Within r2SCAN+rVV10, a bilayer of H-MoSeTe (Te-Mo-Se from the bottom) on H-MoSeTe (Se-Mo-Te from the bottom) sliding from AbA BcB to AbA CaC stacking (sites lettered from the bottom, anions in capitals) (remark: not checked against measurements) is found to have a sliding barrier per area ΔE/A of 1.430 meV/Å², a maximum shear stress along the interlayer sliding path of 365 MPa, a 2D elastic coefficient C11 for an individual layer of 104.8 N/m and a 2D elastic coefficient C12 for an individual layer of 23.0 N/m.